Relaxed structures from a DFT study of Sn at the coincidence interface of Ru(0001) with Ti(0001)

They can include metastable forms and reference structures, such as a clean host or a free molecule. Learned potentials proposed many of the starting structures, and made any amorphous part.

A periodic cell (Ru95SnTi52), relaxed in r2SCAN with the first 29 atoms held:
148
Lattice="10.8168 0 0 -5.4084 9.3676 0 -5.4084 3.1225 21.8611" pbc="T T T"
Ti -4.581 6.018 18.827
Ti 5.49 3.174 18.908
Ti -2.504 3.744 18.884
Ti 0.239 4.628 18.886
Ti 3.228 5.356 18.884
Ti -1.746 6.794 18.908
Ti 1.175 7.486 18.897
Ti -6.671 8.085 18.908
Ti -3.651 8.953 18.884
Ti -0.779 9.666 18.897
Ti -8.731 10.269 18.897
Ti -5.787 10.888 18.886
Ti -2.787 11.906 18.886
Ru 3.575 4.398 21.034
Ru -4.574 4.484 21.018
Ru -1.848 4.523 21.034
Ru -5.912 6.779 21.018
Ru -3.257 6.791 21.018
Ru -0.455 6.775 21.002
Ru 2.245 6.794 21.012
Ru -4.653 9.132 21.034
Ru -1.913 9.085 21.012
Ru 0.827 9.14 21.046
Ru -7.3 9.213 21.002
Ru -0.58 11.433 21.002
Ru -8.667 11.541 21.012
Ru 0.93 4.431 21.095
Ru -3.303 11.407 21.095
Ru -5.962 11.584 21.095
Ru -0.524 2.105 1.33
Ru 2.184 2.109 1.317
Ru 4.906 2.111 1.338
Ru 7.614 2.117 1.343
Ru 3.546 4.432 1.309
Ru 6.256 4.448 1.306
Ru -1.868 4.472 1.306
Ru 0.827 4.453 1.318
Ru -3.236 6.807 1.308
Ru -0.536 6.81 1.335
Ru 2.178 6.767 1.345
Ru 4.874 6.777 1.307
Ru -4.604 9.13 1.307
Ru -1.895 9.149 1.343
Ru 3.524 9.113 1.337
Ru 0.827 9.134 1.359
Ru 0.832 1.321 3.429
Ru 3.534 1.332 3.43
Ru 6.243 1.33 3.446
Ru 8.949 1.319 3.436
Ru -0.523 3.666 3.429
Ru 2.184 3.664 3.433
Ru 4.89 3.669 3.43
Ru 7.599 3.671 3.433
Ru -1.882 6.008 3.421
Ru 0.825 6.001 3.431
Ru 3.536 5.993 3.435
Ru 6.238 6.005 3.434
Ru -3.237 8.349 3.425
Ru -0.532 8.35 3.449
Ru 2.184 8.335 3.447
Ru 4.887 8.341 3.428
Ru -0.52 2.096 5.589
Ru 2.191 2.102 5.571
Ru 4.881 2.087 5.588
Ru 7.58 2.099 5.577
Ru -1.876 4.437 5.57
Ru 0.839 4.444 5.574
Ru 3.521 4.435 5.59
Ru 6.242 4.427 5.57
Ru -3.211 6.782 5.568
Ru -0.509 6.779 5.584
Ru 2.181 6.786 5.592
Ru 4.886 6.793 5.572
Ru -4.57 9.118 5.567
Ru -1.868 9.122 5.588
Ru 0.833 9.125 5.584
Ru 3.534 9.122 5.571
Ru -4.569 5.99 7.648
Ru -1.912 1.314 7.669
Ru 0.862 1.29 7.66
Ru 3.53 1.292 7.698
Ru 6.228 1.319 7.707
Ru -3.23 3.636 7.692
Ru 4.866 3.645 7.673
Ru -0.518 3.682 7.654
Ru 2.175 3.656 7.713
Ru -1.848 5.982 7.67
Ru 0.853 5.998 7.7
Ru 3.544 6.01 7.678
Ru -3.208 8.324 7.672
Ru -0.509 8.324 7.722
Ru -5.918 8.364 7.677
Ru 2.198 8.354 7.702
Ru 6.17 4.436 9.761
Ru -3.193 6.672 9.799
Ru 4.973 6.819 9.761
Ru 0.838 9.127 9.834
Sn -0.5 2.067 9.872
Ru 2.242 2.111 9.885
Ru 4.819 2.09 9.864
Ru -1.934 4.423 9.88
Ru 0.862 4.472 9.925
Ru 3.491 4.484 9.85
Ru -0.489 6.713 9.863
Ru 2.237 6.821 9.868
Ru -4.469 9.032 9.889
Ru -1.862 9.066 9.87
Ru 3.556 9.083 9.911
Ru 7.482 2.104 9.961
Ti 3.85 3.605 12.031
Ti -4.028 4.399 12.013
Ti -1.263 5.195 12.028
Ti 1.548 5.833 12.015
Ti 4.39 6.489 11.985
Ti -3.377 7.445 12.026
Ti -0.453 8.052 11.969
Ti 2.4 8.714 12.019
Ti -5.497 9.402 12.02
Ti -2.506 10.237 12.005
Ti 0.444 10.837 12.037
Ti -2.158 2.214 12.12
Ti 0.938 3.041 12.116
Ti 5.436 3.195 14.291
Ti -2.495 3.918 14.345
Ti 3.265 5.327 14.298
Ti -4.617 6.075 14.26
Ti -1.688 6.799 14.285
Ti 1.218 7.512 14.291
Ti -6.68 8.226 14.29
Ti -3.756 9 14.318
Ti -0.867 9.665 14.287
Ti -5.819 11.107 14.334
Ti 2.525 2.472 14.35
Ti 0.369 4.646 14.354
Ti 2.059 10.363 14.351
Ti 0.819 2.915 16.636
Ti 3.79 3.664 16.589
Ti -4.149 4.36 16.577
Ti -1.293 5.13 16.599
Ti 1.652 5.792 16.612
Ti -6.268 6.507 16.561
Ti -3.347 7.267 16.564
Ti -0.435 7.968 16.612
Ti 2.491 8.658 16.622
Ti -5.442 9.364 16.583
Ti -2.511 10.135 16.618
Ti 0.396 10.857 16.617
Ti -7.471 11.57 16.611

A periodic cell (Ru95SnTi52), relaxed in r2SCAN with the first 29 atoms held:
148
Lattice="10.8168 0 0 -5.4084 9.3676 0 -5.4084 3.1225 21.8611" pbc="T T T"
Ti -4.581 6.018 18.827
Ti 5.49 3.174 18.908
Ti -2.504 3.744 18.884
Ti 0.239 4.628 18.886
Ti 3.228 5.356 18.884
Ti -1.746 6.794 18.908
Ti 1.175 7.486 18.897
Ti -6.671 8.085 18.908
Ti -3.651 8.953 18.884
Ti -0.779 9.666 18.897
Ti -8.731 10.269 18.897
Ti -5.787 10.888 18.886
Ti -2.787 11.906 18.886
Ru 3.575 4.398 21.034
Ru -4.574 4.484 21.018
Ru -1.848 4.523 21.034
Ru -5.912 6.779 21.018
Ru -3.257 6.791 21.018
Ru -0.455 6.775 21.002
Ru 2.245 6.794 21.012
Ru -4.653 9.132 21.034
Ru -1.913 9.085 21.012
Ru 0.827 9.14 21.046
Ru -7.3 9.213 21.002
Ru -0.58 11.433 21.002
Ru -8.667 11.541 21.012
Ru 0.93 4.431 21.095
Ru -3.303 11.407 21.095
Ru -5.962 11.584 21.095
Ru -0.525 2.112 1.319
Ru 2.182 2.115 1.319
Ru 4.904 2.118 1.336
Ru 7.612 2.125 1.341
Ru 3.544 4.438 1.308
Ru -1.867 4.477 1.308
Ru 0.826 4.458 1.319
Ru 6.254 4.456 1.302
Ru -3.238 6.815 1.302
Ru -0.538 6.815 1.336
Ru 2.177 6.773 1.342
Ru 4.874 6.783 1.302
Ru -4.604 9.139 1.309
Ru 3.524 9.121 1.336
Ru -1.897 9.156 1.341
Ru 0.827 9.141 1.369
Ru 0.826 1.336 3.435
Ru 3.526 1.343 3.437
Ru 6.243 1.345 3.447
Ru 8.951 1.335 3.438
Ru -0.523 3.675 3.434
Ru 2.179 3.674 3.434
Ru 4.885 3.683 3.42
Ru 7.601 3.685 3.424
Ru -1.883 6.016 3.42
Ru 0.822 6.008 3.438
Ru 3.532 6.003 3.425
Ru 6.236 6.018 3.428
Ru 2.185 8.349 3.447
Ru -3.242 8.366 3.424
Ru -0.537 8.361 3.446
Ru 4.888 8.355 3.42
Ru -0.529 2.113 5.598
Ru 2.185 2.111 5.597
Ru 4.865 2.118 5.57
Ru 7.597 2.116 5.574
Ru -1.873 4.448 5.584
Ru 6.231 4.45 5.558
Ru 0.83 4.463 5.597
Ru 3.524 4.457 5.583
Ru -3.218 6.797 5.559
Ru -0.516 6.781 5.57
Ru 2.178 6.792 5.575
Ru 4.882 6.807 5.559
Ru -4.575 9.147 5.583
Ru -1.88 9.147 5.574
Ru 0.828 9.14 5.58
Ru 3.544 9.156 5.57
Ru 6.215 1.364 7.644
Ru -0.538 8.326 7.644
Ru 2.218 8.364 7.645
Ru -1.895 1.34 7.726
Ru 0.83 1.329 7.704
Ru 3.537 1.314 7.725
Ru -3.244 3.671 7.671
Ru -0.528 3.678 7.704
Ru 2.185 3.679 7.703
Ru 4.863 3.67 7.668
Ru -4.579 6.016 7.65
Ru -1.858 6.001 7.668
Ru 0.844 6.031 7.725
Ru 3.536 6.034 7.67
Ru -3.214 8.348 7.67
Ru -5.926 8.384 7.667
Ru 6.144 4.48 9.777
Ru -3.201 6.708 9.774
Ru 4.953 6.866 9.772
Sn 0.829 9.141 9.848
Ru -0.506 2.123 9.857
Ru 2.166 2.125 9.857
Ru 4.792 2.184 9.922
Ru 7.553 2.184 9.889
Ru -1.907 4.394 9.855
Ru 0.828 4.439 9.857
Ru 3.494 4.516 9.855
Ru -0.535 6.684 9.926
Ru 2.261 6.796 9.887
Ru -4.509 9.141 9.855
Ru -1.916 9.074 9.888
Ru 3.642 9.187 9.925
Ti -2.006 2.117 11.99
Ti 3.831 3.566 12.037
Ti -4.004 4.28 12.004
Ti -1.244 5.158 12.036
Ti 1.572 5.749 11.989
Ti 4.444 6.4 11.999
Ti -3.356 7.389 12.002
Ti -5.496 9.344 12.038
Ti -2.482 10.199 11.991
Ti 0.833 2.902 12.062
Ti -0.471 7.985 12.088
Ti 2.483 8.597 12.086
Ti 0.478 10.848 12.086
Ti 2.502 2.438 14.332
Ti 5.412 3.169 14.323
Ti -2.473 3.814 14.309
Ti 0.392 4.58 14.334
Ti 3.275 5.301 14.306
Ti -4.58 6.02 14.259
Ti -1.699 6.729 14.321
Ti 1.234 7.44 14.317
Ti -6.633 8.159 14.321
Ti -3.72 8.946 14.308
Ti -0.847 9.647 14.316
Ti 2.106 10.344 14.316
Ti -5.814 11.049 14.334
Ti 0.829 2.898 16.638
Ti 3.781 3.634 16.592
Ti -4.127 4.341 16.569
Ti -1.286 5.087 16.593
Ti 1.65 5.765 16.612
Ti -6.258 6.465 16.569
Ti -3.353 7.25 16.568
Ti -0.435 7.945 16.621
Ti 2.497 8.646 16.62
Ti -5.418 9.339 16.592
Ti -2.506 10.123 16.613
Ti 0.425 10.833 16.621
Ti -7.473 11.541 16.613

A periodic cell (Ru95SnTi52), relaxed in r2SCAN with the first 29 atoms held:
148
Lattice="10.8168 0 0 -5.4084 9.3676 0 -5.4084 3.1225 21.8611" pbc="T T T"
Ti -4.581 6.018 18.827
Ti 5.49 3.174 18.908
Ti -2.504 3.744 18.884
Ti 0.239 4.628 18.886
Ti 3.228 5.356 18.884
Ti -1.746 6.794 18.908
Ti 1.175 7.486 18.897
Ti -6.671 8.085 18.908
Ti -3.651 8.953 18.884
Ti -0.779 9.666 18.897
Ti -8.731 10.269 18.897
Ti -5.787 10.888 18.886
Ti -2.787 11.906 18.886
Ru 3.575 4.398 21.034
Ru -4.574 4.484 21.018
Ru -1.848 4.523 21.034
Ru -5.912 6.779 21.018
Ru -3.257 6.791 21.018
Ru -0.455 6.775 21.002
Ru 2.245 6.794 21.012
Ru -4.653 9.132 21.034
Ru -1.913 9.085 21.012
Ru 0.827 9.14 21.046
Ru -7.3 9.213 21.002
Ru -0.58 11.433 21.002
Ru -8.667 11.541 21.012
Ru 0.93 4.431 21.095
Ru -3.303 11.407 21.095
Ru -5.962 11.584 21.095
Ru -0.527 2.119 1.317
Ru 2.181 2.12 1.319
Ru 4.903 2.124 1.338
Ru 7.61 2.131 1.345
Ru 3.544 4.444 1.309
Ru -1.87 4.485 1.304
Ru 0.826 4.463 1.318
Ru 6.251 4.461 1.306
Ru -3.238 6.822 1.302
Ru -0.539 6.822 1.335
Ru 2.176 6.778 1.343
Ru 4.873 6.789 1.303
Ru -4.604 9.144 1.308
Ru 3.522 9.129 1.348
Ru -1.898 9.163 1.345
Ru 0.826 9.148 1.358
Ru 0.828 1.347 3.433
Ru 8.947 1.345 3.433
Ru 3.527 1.355 3.438
Ru -0.524 3.689 3.424
Ru 2.179 3.685 3.436
Ru 4.885 3.69 3.429
Ru 7.593 3.698 3.426
Ru -1.884 6.03 3.422
Ru 0.82 6.018 3.431
Ru 3.532 6.014 3.43
Ru 6.234 6.026 3.428
Ru -3.24 8.376 3.426
Ru -0.539 8.373 3.444
Ru 2.178 8.358 3.446
Ru 4.885 8.365 3.425
Ru 6.236 1.353 3.452
Ru -0.514 2.138 5.569
Ru 2.172 2.128 5.6
Ru 4.88 2.12 5.596
Ru 7.571 2.135 5.574
Ru -1.875 4.465 5.572
Ru 0.826 4.472 5.587
Ru 3.523 4.48 5.595
Ru 6.228 4.466 5.569
Ru -3.223 6.813 5.559
Ru -0.515 6.81 5.582
Ru 2.178 6.805 5.577
Ru 4.875 6.815 5.553
Ru -4.567 9.169 5.567
Ru -1.872 9.154 5.59
Ru 0.817 9.164 5.568
Ru 3.528 9.164 5.582
Ru -1.892 1.402 7.641
Ru -4.592 6.04 7.647
Ru -5.902 8.393 7.628
Ru 2.157 8.379 7.647
Ru 0.814 1.35 7.723
Ru 3.527 1.332 7.711
Ru 6.224 1.346 7.731
Ru -3.251 3.688 7.67
Ru -0.529 3.694 7.696
Ru 2.181 3.702 7.705
Ru 4.863 3.69 7.681
Ru -1.861 6.022 7.667
Ru 0.848 6.04 7.7
Ru 3.532 6.069 7.694
Ru -3.217 8.37 7.67
Ru -0.514 8.365 7.698
Ru -1.922 4.429 9.827
Ru 6.135 4.52 9.794
Ru -3.211 6.753 9.751
Ru 4.967 6.858 9.813
Ru 4.826 2.141 9.874
Ru -0.453 2.236 9.921
Ru 2.168 2.157 9.857
Ru 7.469 2.231 9.92
Ru 0.83 4.462 9.855
Ru 3.491 4.552 9.859
Ru -0.497 6.765 9.865
Ru 2.191 6.845 9.945
Ru -1.856 9.083 9.873
Ru -4.426 9.18 9.897
Ru 0.778 9.159 9.872
Sn 3.572 9.258 9.853
Ti -1.983 2.115 12.002
Ti 3.848 3.535 12.01
Ti -3.98 4.239 12.019
Ti -1.213 5.083 12.003
Ti 1.591 5.699 12.007
Ti 4.475 6.328 12.022
Ti -3.353 7.329 12.008
Ti -0.415 7.962 12.015
Ti -2.462 10.156 12.008
Ti 0.494 10.762 11.997
Ti 0.876 2.835 12.078
Ti -5.446 9.301 12.079
Ti 2.386 8.504 12.18
Ti 2.531 2.398 14.339
Ti 5.418 3.11 14.289
Ti -2.457 3.79 14.313
Ti 0.395 4.523 14.338
Ti 3.283 5.251 14.318
Ti -4.577 5.984 14.267
Ti -1.684 6.694 14.282
Ti -6.631 8.107 14.318
Ti -3.701 8.904 14.325
Ti -0.803 9.589 14.29
Ti 2.096 10.327 14.299
Ti -5.804 11.002 14.343
Ti 1.199 7.369 14.356
Ti 0.833 2.874 16.638
Ti 3.797 3.611 16.592
Ti -4.132 4.309 16.566
Ti -1.277 5.079 16.586
Ti 1.656 5.727 16.619
Ti -6.262 6.451 16.575
Ti -3.338 7.218 16.57
Ti -0.451 7.924 16.622
Ti 2.5 8.635 16.621
Ti -5.415 9.306 16.594
Ti -2.494 10.102 16.613
Ti 0.426 10.811 16.614
Ti -7.47 11.521 16.612

A periodic cell (Ru95SnTi52), relaxed in r2SCAN with the first 29 atoms held:
148
Lattice="10.8168 0 0 -5.4084 9.3676 0 -5.4084 3.1225 21.8611" pbc="T T T"
Ti -4.581 6.018 18.827
Ti 5.49 3.174 18.908
Ti -2.504 3.744 18.884
Ti 0.239 4.628 18.886
Ti 3.228 5.356 18.884
Ti -1.746 6.794 18.908
Ti 1.175 7.486 18.897
Ti -6.671 8.085 18.908
Ti -3.651 8.953 18.884
Ti -0.779 9.666 18.897
Ti -8.731 10.269 18.897
Ti -5.787 10.888 18.886
Ti -2.787 11.906 18.886
Ru 3.575 4.398 21.034
Ru -4.574 4.484 21.018
Ru -1.848 4.523 21.034
Ru -5.912 6.779 21.018
Ru -3.257 6.791 21.018
Ru -0.455 6.775 21.002
Ru 2.245 6.794 21.012
Ru -4.653 9.132 21.034
Ru -1.913 9.085 21.012
Ru 0.827 9.14 21.046
Ru -7.3 9.213 21.002
Ru -0.58 11.433 21.002
Ru -8.667 11.541 21.012
Ru 0.93 4.431 21.095
Ru -3.303 11.407 21.095
Ru -5.962 11.584 21.095
Ru -0.527 2.117 1.315
Ru 2.181 2.12 1.318
Ru 4.904 2.122 1.335
Ru 3.544 4.443 1.31
Ru -1.87 4.483 1.305
Ru 0.825 4.462 1.319
Ru 6.251 4.46 1.307
Ru -3.239 6.821 1.302
Ru -0.537 6.819 1.337
Ru 2.175 6.777 1.345
Ru 4.872 6.787 1.306
Ru -4.605 9.142 1.306
Ru 3.521 9.125 1.336
Ru -1.898 9.161 1.342
Ru 7.609 2.127 1.354
Ru 0.825 9.145 1.36
Ru 0.828 1.345 3.426
Ru 6.238 1.348 3.45
Ru 8.95 1.341 3.433
Ru 3.526 1.352 3.431
Ru -0.523 3.684 3.432
Ru 2.178 3.684 3.435
Ru 4.882 3.688 3.428
Ru 7.597 3.692 3.426
Ru -1.881 6.028 3.421
Ru 0.821 6.018 3.438
Ru 3.53 6.013 3.433
Ru 6.233 6.029 3.426
Ru -3.241 8.373 3.426
Ru -0.538 8.366 3.446
Ru 4.883 8.361 3.419
Ru 2.182 8.356 3.45
Ru 6.218 4.465 5.549
Ru -0.514 2.131 5.576
Ru 2.179 2.125 5.588
Ru 4.865 2.129 5.575
Ru 7.586 2.122 5.587
Ru -1.868 4.462 5.566
Ru 0.822 4.465 5.599
Ru 3.53 4.463 5.595
Ru -3.222 6.81 5.554
Ru -0.514 6.808 5.587
Ru 2.177 6.821 5.599
Ru 4.879 6.822 5.562
Ru 0.827 9.139 5.572
Ru -4.575 9.162 5.576
Ru -1.87 9.152 5.587
Ru 3.526 9.153 5.574
Ru -3.257 3.716 7.626
Ru -4.582 6.031 7.638
Ru 3.528 1.332 7.709
Ru 6.194 1.334 7.66
Ru -1.858 1.351 7.656
Ru 0.83 1.35 7.7
Ru -0.537 3.678 7.712
Ru 2.176 3.693 7.702
Ru 4.879 3.679 7.709
Ru -1.858 6.011 7.654
Ru 0.844 6.037 7.713
Ru 3.539 6.053 7.678
Ru -5.931 8.405 7.654
Ru -3.216 8.366 7.675
Ru -0.512 8.358 7.703
Ru 2.186 8.396 7.723
Ru -3.207 6.732 9.73
Ru 3.479 4.526 9.841
Ru 4.951 6.899 9.764
Ru -0.457 2.137 9.931
Ru 4.75 2.135 9.916
Sn 7.499 2.143 9.875
Ru 2.159 2.16 9.86
Ru 0.8 4.44 9.858
Ru -1.886 4.466 9.856
Ru 6.078 4.605 9.865
Ru -0.515 6.748 9.874
Ru 2.236 6.86 9.876
Ru -1.864 9.099 9.876
Ru 0.796 9.089 9.893
Ru -4.521 9.177 9.853
Ru 3.602 9.155 9.894
Ti 3.834 3.552 12.021
Ti -3.988 4.188 12.045
Ti -1.224 5.103 12.02
Ti 1.569 5.728 11.982
Ti 4.441 6.354 11.991
Ti -3.405 7.305 11.98
Ti -0.46 7.986 12.027
Ti 2.41 8.586 11.98
Ti -5.502 9.311 12.033
Ti -2.5 10.144 12.006
Ti 0.88 2.861 12.097
Ti 0.363 10.749 12.072
Ti -1.856 2.137 12.176
Ti 2.545 2.409 14.338
Ti 5.41 3.133 14.318
Ti 0.386 4.538 14.328
Ti 3.269 5.262 14.304
Ti -4.599 5.994 14.26
Ti -1.688 6.699 14.281
Ti 1.232 7.426 14.286
Ti -6.675 8.148 14.284
Ti -3.723 8.885 14.306
Ti -0.843 9.587 14.328
Ti 2.092 10.307 14.291
Ti -2.46 3.826 14.353
Ti -5.734 10.996 14.396
Ti 0.847 2.899 16.649
Ti 3.792 3.619 16.597
Ti -4.14 4.327 16.576
Ti -1.273 5.083 16.597
Ti 1.651 5.755 16.607
Ti -6.267 6.464 16.561
Ti -3.329 7.222 16.565
Ti -0.436 7.917 16.619
Ti 2.493 8.641 16.609
Ti -5.416 9.286 16.596
Ti -2.522 10.105 16.609
Ti 0.431 10.82 16.615
Ti -7.478 11.511 16.62

A periodic cell (Ru95SnTi52), relaxed in r2SCAN with the first 29 atoms held:
148
Lattice="10.8168 0 0 -5.4084 9.3676 0 -5.4084 3.1225 21.8611" pbc="T T T"
Ti -4.581 6.018 18.827
Ti 5.49 3.174 18.908
Ti -2.504 3.744 18.884
Ti 0.239 4.628 18.886
Ti 3.228 5.356 18.884
Ti -1.746 6.794 18.908
Ti 1.175 7.486 18.897
Ti -6.671 8.085 18.908
Ti -3.651 8.953 18.884
Ti -0.779 9.666 18.897
Ti -8.731 10.269 18.897
Ti -5.787 10.888 18.886
Ti -2.787 11.906 18.886
Ru 3.575 4.398 21.034
Ru -4.574 4.484 21.018
Ru -1.848 4.523 21.034
Ru -5.912 6.779 21.018
Ru -3.257 6.791 21.018
Ru -0.455 6.775 21.002
Ru 2.245 6.794 21.012
Ru -4.653 9.132 21.034
Ru -1.913 9.085 21.012
Ru 0.827 9.14 21.046
Ru -7.3 9.213 21.002
Ru -0.58 11.433 21.002
Ru -8.667 11.541 21.012
Ru 0.93 4.431 21.095
Ru -3.303 11.407 21.095
Ru -5.962 11.584 21.095
Ru -0.52 2.111 1.316
Ru 2.189 2.115 1.317
Ru 4.911 2.116 1.339
Ru 7.619 2.122 1.345
Ru 3.552 4.438 1.308
Ru -1.862 4.476 1.308
Ru 0.832 4.459 1.316
Ru 6.261 4.455 1.305
Ru -3.232 6.814 1.306
Ru -0.531 6.815 1.336
Ru 2.182 6.773 1.343
Ru 4.88 6.782 1.304
Ru -4.597 9.137 1.319
Ru 3.53 9.12 1.337
Ru -1.89 9.156 1.345
Ru 0.833 9.14 1.359
Ru 0.838 1.334 3.427
Ru 3.542 1.342 3.437
Ru 8.959 1.332 3.438
Ru -0.515 3.677 3.425
Ru 2.193 3.676 3.427
Ru 4.9 3.678 3.427
Ru 7.609 3.681 3.433
Ru -1.869 6.015 3.422
Ru 0.833 6.01 3.432
Ru 3.544 6.003 3.427
Ru 6.248 6.016 3.432
Ru -3.227 8.361 3.43
Ru -0.521 8.361 3.449
Ru 2.191 8.351 3.446
Ru 4.895 8.353 3.425
Ru 6.254 1.341 3.455
Ru -0.514 2.117 5.574
Ru 2.203 2.118 5.572
Ru 4.887 2.101 5.594
Ru 7.609 2.102 5.597
Ru -1.851 4.449 5.584
Ru 0.847 4.457 5.582
Ru 3.539 4.458 5.577
Ru 6.248 4.454 5.566
Ru -3.2 6.785 5.552
Ru -0.496 6.794 5.584
Ru 2.196 6.804 5.587
Ru 4.901 6.797 5.553
Ru -4.559 9.145 5.584
Ru -1.847 9.144 5.574
Ru 0.844 9.135 5.585
Ru 3.539 9.155 5.576
Ru -3.166 8.32 7.65
Ru -5.937 8.371 7.634
Ru -1.856 1.333 7.73
Ru 3.533 1.311 7.716
Ru 6.237 1.33 7.709
Ru 0.843 1.363 7.653
Ru -3.227 3.669 7.671
Ru -0.5 3.667 7.691
Ru 2.2 3.681 7.689
Ru 4.882 3.667 7.661
Ru -4.548 6.024 7.662
Ru -1.838 6.007 7.672
Ru 0.877 6.021 7.712
Ru 3.563 6.037 7.668
Ru -0.502 8.346 7.709
Ru 2.213 8.373 7.706
Ru 6.18 4.469 9.749
Ru -1.879 4.373 9.822
Ru 3.526 4.516 9.834
Ru 4.96 6.807 9.803
Ru 0.864 9.132 9.833
Ru 4.841 2.127 9.87
Ru 7.558 2.126 9.855
Ru -0.518 2.176 9.909
Ru 2.231 2.21 9.904
Ru 0.848 4.422 9.865
Ru -3.13 6.619 9.859
Ru -0.465 6.732 9.852
Ru 2.271 6.853 9.875
Sn -4.439 9.146 9.851
Ru -1.745 9.094 9.939
Ru 3.559 9.191 9.971
Ti -2.065 2.168 12.015
Ti 3.788 3.591 12.025
Ti -4.044 4.354 11.996
Ti -1.28 5.194 12
Ti 1.553 5.737 11.966
Ti 4.388 6.444 12.021
Ti -3.402 7.369 12.048
Ti -0.469 7.998 12.006
Ti 2.359 8.611 12.037
Ti -2.48 10.21 12.002
Ti 0.447 10.804 11.987
Ti 0.776 2.864 12.082
Ti -5.713 9.37 12.211
Ti 2.476 2.45 14.34
Ti 5.39 3.144 14.284
Ti -2.517 3.857 14.307
Ti 0.357 4.59 14.325
Ti 3.242 5.286 14.309
Ti -4.641 6.025 14.273
Ti -1.727 6.761 14.298
Ti 1.171 7.437 14.295
Ti -3.792 8.963 14.307
Ti -0.863 9.633 14.291
Ti 2.065 10.339 14.292
Ti -6.745 8.128 14.36
Ti -5.871 11.092 14.384
Ti 0.819 2.916 16.642
Ti 3.773 3.63 16.589
Ti -4.157 4.338 16.566
Ti -1.302 5.092 16.582
Ti 1.634 5.773 16.605
Ti -6.283 6.464 16.582
Ti -3.369 7.255 16.562
Ti -0.453 7.945 16.62
Ti 2.456 8.659 16.626
Ti -5.439 9.332 16.61
Ti -2.531 10.116 16.603
Ti 0.399 10.836 16.609
Ti -7.512 11.55 16.617

A periodic cell (Ru95SnTi52), relaxed in r2SCAN with the first 29 atoms held:
148
Lattice="10.8168 0 0 -5.4084 9.3676 0 -5.4084 3.1225 21.8611" pbc="T T T"
Ti -4.581 6.018 18.827
Ti 5.49 3.174 18.908
Ti -2.504 3.744 18.884
Ti 0.239 4.628 18.886
Ti 3.228 5.356 18.884
Ti -1.746 6.794 18.908
Ti 1.175 7.486 18.897
Ti -6.671 8.085 18.908
Ti -3.651 8.953 18.884
Ti -0.779 9.666 18.897
Ti -8.731 10.269 18.897
Ti -5.787 10.888 18.886
Ti -2.787 11.906 18.886
Ru 3.575 4.398 21.034
Ru -4.574 4.484 21.018
Ru -1.848 4.523 21.034
Ru -5.912 6.779 21.018
Ru -3.257 6.791 21.018
Ru -0.455 6.775 21.002
Ru 2.245 6.794 21.012
Ru -4.653 9.132 21.034
Ru -1.913 9.085 21.012
Ru 0.827 9.14 21.046
Ru -7.3 9.213 21.002
Ru -0.58 11.433 21.002
Ru -8.667 11.541 21.012
Ru 0.93 4.431 21.095
Ru -3.303 11.407 21.095
Ru -5.962 11.584 21.095
Ru -0.523 2.108 1.319
Ru 2.186 2.113 1.315
Ru 4.908 2.115 1.335
Ru 7.616 2.121 1.345
Ru 3.548 4.437 1.311
Ru -1.866 4.476 1.316
Ru 0.83 4.457 1.315
Ru 6.256 4.455 1.303
Ru -3.233 6.813 1.309
Ru -0.535 6.814 1.339
Ru 2.179 6.769 1.341
Ru 4.877 6.78 1.303
Ru -4.601 9.135 1.318
Ru 3.527 9.121 1.338
Ru -1.893 9.152 1.349
Ru 0.828 9.14 1.368
Ru 0.84 1.328 3.421
Ru 3.534 1.341 3.433
Ru 6.241 1.336 3.443
Ru 8.955 1.328 3.446
Ru -0.518 3.678 3.416
Ru 2.187 3.672 3.437
Ru 4.89 3.677 3.431
Ru 7.603 3.686 3.421
Ru -1.875 6.013 3.43
Ru 0.828 6.007 3.435
Ru 3.539 6 3.437
Ru 6.241 6.014 3.431
Ru 2.181 8.342 3.437
Ru 4.896 8.347 3.417
Ru -3.236 8.359 3.434
Ru -0.528 8.358 3.455
Ru -0.496 2.114 5.534
Ru 7.581 2.111 5.537
Ru 3.539 9.125 5.529
Ru 2.19 2.104 5.586
Ru 4.881 2.096 5.585
Ru -1.862 4.44 5.587
Ru 6.24 4.448 5.558
Ru 0.833 4.456 5.582
Ru 3.53 4.452 5.59
Ru -3.208 6.79 5.567
Ru -0.504 6.789 5.586
Ru 2.184 6.797 5.587
Ru 4.894 6.801 5.561
Ru -4.567 9.14 5.586
Ru -1.864 9.135 5.588
Ru 0.84 9.136 5.586
Ru 0.886 1.318 7.716
Ru 3.535 1.311 7.723
Ru 6.183 1.322 7.728
Ru -3.265 3.703 7.68
Ru -0.489 3.703 7.709
Ru 2.186 3.672 7.701
Ru 4.878 3.66 7.674
Ru -4.566 6.009 7.651
Ru -1.846 5.989 7.679
Ru 0.87 6.011 7.715
Ru 3.551 6.041 7.681
Ru -5.891 8.344 7.682
Ru -3.205 8.335 7.685
Ru -0.504 8.338 7.718
Ru 2.171 8.343 7.713
Sn -1.871 1.356 7.856
Ru -1.902 4.365 9.838
Ru 3.512 4.516 9.843
Ru 6.15 4.469 9.783
Ru -3.174 6.681 9.808
Ru 4.997 6.853 9.784
Ru 2.194 2.139 9.856
Ru 4.806 2.127 9.874
Ru 0.85 4.431 9.875
Ru -0.475 6.734 9.866
Ru 2.248 6.851 9.885
Ru -1.859 9.049 9.89
Ru -4.491 9.143 9.873
Ru 0.829 9.13 9.85
Ru 7.455 2.138 10.09
Ru -0.411 2.151 10.103
Ru 3.59 9.126 10.079
Ti -2.018 2.152 12.049
Ti 3.802 3.598 12.017
Ti -4.033 4.324 12.018
Ti -1.278 5.184 11.979
Ti 1.533 5.77 11.973
Ti 4.359 6.455 11.976
Ti -3.398 7.412 12.004
Ti -0.474 8.037 11.983
Ti 2.375 8.658 12.05
Ti -2.517 10.214 11.976
Ti 0.446 10.836 12.033
Ti 0.811 2.928 12.107
Ti -5.516 9.349 12.054
Ti 2.507 2.454 14.338
Ti 5.396 3.181 14.302
Ti -2.481 3.877 14.325
Ti 0.362 4.617 14.337
Ti 3.25 5.323 14.294
Ti -4.632 6.067 14.259
Ti -1.707 6.761 14.28
Ti 1.196 7.471 14.297
Ti -6.684 8.194 14.325
Ti -3.743 8.978 14.319
Ti -0.866 9.65 14.284
Ti 2.051 10.379 14.343
Ti -5.83 11.063 14.388
Ti 0.822 2.916 16.634
Ti 3.776 3.655 16.59
Ti -4.147 4.35 16.565
Ti -1.294 5.111 16.59
Ti 1.646 5.783 16.609
Ti -6.272 6.485 16.566
Ti -3.349 7.253 16.562
Ti -0.447 7.957 16.612
Ti 2.483 8.661 16.616
Ti -5.431 9.336 16.6
Ti -2.515 10.134 16.611
Ti 0.397 10.844 16.618
Ti -7.49 11.556 16.615
